Simulation summary

Sc3Fe2Si4 (C2/m) / r2SCAN / NN Fe–Si separation: 2.26 Å / NN Sc–Si separation: 2.76 Å
La₂Au₄SnBi (P3̄m1, No. 164) / r2SCAN / shortest Au–Au bond length: 2.87 Å / NN Au–Sn separation: 2.94 Å / NN Au–Bi separation: 3.01 Å / NN La–Au separation: 3.10 Å
Sr₃Al₂Ge₂ (Immm, No. 71) / r2SCAN / NN Al–Ge separation: 2.55 Å / NN Sr–Al separation: 3.33 Å
SbPCl₄F₆ (P4/n, No. 85) / r²SCAN+rVV10 / NN Sb–F separation: 1.88 Å / NN P–Cl separation: 1.95 Å
Ni₂S (Cmc2₁, No. 36) / r2SCAN / NN Ni–S separation: 2.13 Å
C₁₆H₁₈N₂O (P1̄, No. 2) / r²SCAN+rVV10 / NN H–N separation: 1.01 Å / NN C–H separation: 1.08 Å / NN C–N separation: 1.28 Å / NN C–O separation: 1.33 Å / shortest C–C bond length: 1.39 Å
TiAl₁₂ (Im3̄, No. 204) / r2SCAN / NN Ti–Al separation: 2.74 Å
GaGeS (R-3m) / r²SCAN+rVV10 / shortest Ge–Ge bond length: 2.36 Å / NN Ga–S separation: 2.38 Å
KPdCmO₃ (C2/m, No. 12) / r2SCAN / NN Pd–O separation: 1.99 Å / Cm–O nearest-neighbor distance: 2.32 Å / NN K–O separation: 2.65 Å
IrSnGe (F-43m) / r2SCAN / NN Ir–Ge separation: 2.67 Å / NN Ir–Sn separation: 2.67 Å
C11H11BrO2S (P-1) / r²SCAN+rVV10 / NN C–H separation: 1.08 Å / shortest C–C bond length: 1.31 Å / NN O–S separation: 1.45 Å / NN C–Br separation: 1.91 Å
MoRu₂Zn (Fm3̄m, No. 225) / r2SCAN / NN Mo–Ru separation: 2.63 Å / NN Ru–Zn separation: 2.63 Å
Ti₆FeRu₅ (Immm, No. 71) / r2SCAN / NN Ti–Fe separation: 2.61 Å / NN Ti–Ru separation: 2.61 Å
Ag₂Bi₂O₂SeS (P4mm, No. 99) / r2SCAN / NN Bi–O separation: 2.33 Å / NN Ag–S separation: 2.68 Å / NN Ag–Se separation: 2.79 Å
Co₃Ge₂ (R3̄m, No. 166) / r2SCAN / NN Co–Ge separation: 2.39 Å
Sr₃Rh₃Cu₈ (Immm, No. 71) / r2SCAN / shortest Cu–Cu bond length: 2.40 Å / NN Rh–Cu separation: 2.48 Å / NN Sr–Cu separation: 2.96 Å
La2NiCu3Ge4 (P-4m2) / r2SCAN / NN Cu–Ge separation: 2.44 Å / NN Ni–Ge separation: 2.44 Å / NN La–Ni separation: 3.22 Å
CdSnP₁₄ (Pnma, No. 62) / r2SCAN / shortest P–P bond length: 2.19 Å / NN Cd–P separation: 2.59 Å / NN Sn–P separation: 2.68 Å
LaNi9Si4 (I4/mcm) / r2SCAN / NN Ni–Si separation: 2.30 Å / shortest Ni–Ni bond length: 2.36 Å / NN La–Ni separation: 3.15 Å
NiPt2Zn3 (P4/mmm) / r2SCAN / NN Ni–Zn separation: 2.49 Å / NN Pt–Zn separation: 2.65 Å
ZrInAl₂ (I4̄m2, No. 119) / r2SCAN / NN In–Al separation: 2.85 Å / NN Zr–Al separation: 2.85 Å
Ca₂Au₂Zn (Immm, No. 71) / r2SCAN / NN Au–Zn separation: 2.68 Å / NN Ca–Au separation: 3.10 Å
C₆H₄Au₂Cl₆N₂S₂ (C2/c, No. 15) / r²SCAN+rVV10 / NN C–H separation: 1.08 Å / NN C–N separation: 1.31 Å / shortest C–C bond length: 1.36 Å / NN C–S separation: 1.69 Å / NN Au–N separation: 2.03 Å / NN Au–Cl separation: 2.27 Å
TaMn2Pd8 (C2/m) / r2SCAN / NN Mn–Pd separation: 2.68 Å / NN Ta–Pd separation: 2.72 Å / shortest Pd–Pd bond length: 2.74 Å
NbNi2S3 (P21/m) / r²SCAN+rVV10 / NN Ni–S separation: 2.21 Å / NN Nb–S separation: 2.35 Å
FrRbSnO3 (C2/c) / r2SCAN / NN Sn–O separation: 1.95 Å / NN Rb–O separation: 2.80 Å / NN Fr–O separation: 3.04 Å
TlS₃Br (P1̄, No. 2) / r²SCAN+rVV10 / shortest S–S bond length: 2.06 Å / NN Tl–Br separation: 3.11 Å
Sr₄Zn₂In (R3̄m, No. 166) / r2SCAN / NN Sr–Zn separation: 3.37 Å / NN Sr–In separation: 3.43 Å
TaWMo₂ (P4/mmm, No. 123) / r2SCAN / NN W–Mo separation: 2.74 Å / NN Ta–Mo separation: 2.78 Å
AgMnZrS₄ (Imma, No. 74) / r2SCAN / NN Mn–S separation: 2.40 Å / NN Ag–S separation: 2.48 Å / NN Zr–S separation: 2.54 Å
LaCu₄Al₂ (I4/mmm, No. 139) / r2SCAN / shortest Cu–Cu bond length: 2.45 Å / shortest Al–Al bond length: 2.62 Å / NN La–Cu separation: 2.84 Å
Ni₅Cr(PO₄)₆ (R3, No. 146) / r²SCAN+U / NN P–O separation: 1.50 Å / NN Cr–O separation: 1.83 Å / NN Ni–O separation: 1.94 Å